Crystal	Symmetry	System	Functional	Remark	Result
Hf3Ge4	Cmcm	-	r2SCAN	-	density of states within about 0.4 eV of the Fermi level 0.350 states/eV per atom
V2Mn2FeAl	Cmcm	-	r2SCAN	doubtful	density of states within about 0.4 eV of the Fermi level 0.830 states/eV per atom; spin polarisation near the Fermi level 16.58 %; largest spin moment on one atom 1.837 μB
HfTa2VO8	C222	at 9 GPa	r2SCAN	-	density of states within about 0.4 eV of the Fermi level 0.254 states/eV per atom; spin polarisation near the Fermi level 80.28 %; largest spin moment on one atom 2.324 μB
Sc3Ti5N8	R-3m	-1% uniaxial strain along [1-100]	PBEsol	-	density of states within about 0.4 eV of the Fermi level 0.342 states/eV per atom; energy relative to the unstrained cell 1.479 meV/atom; uniaxial stress, positive in tension -4.556 GPa